At the PET-OMat-S (machine-learned potential) level, RhPt (R3̄m) shows a formation energy of -0.01 eV per atom.
At the EAM (force field) level, hcp Re (P63/mmc) (-1.6% uniaxial strain along [1-100]) (remark: without LO-TO splitting) shows a highest zone-center phonon of 249 cm⁻¹.
According to GFN1-xTB (tight binding), SnSi9 (R3m) (+2.25% shear strain between [11-20] and [0001]) has an energy relative to the unstrained cell of 1.218 meV/atom and a shear stress of 0.754 GPa.
According to hybrid DFT (HSE06), CdZnO2 (P-4m2) (+4.5% shear strain between [110] and [001]) has a calculated band gap of 1.47 eV.